Calculated properties

NaTeF5 (space group Pnma) by r2SCAN -> D_calc 3.86 g/cm3, energy above the lowest-energy combination of other phases -46 meV atom⁻¹, crystal binding energy relative to isolated atoms 3.62 eV/atom